DFT results

[RPBE] FeSiO3 (space group Pbca): spin moment of Fe = 3.28 μB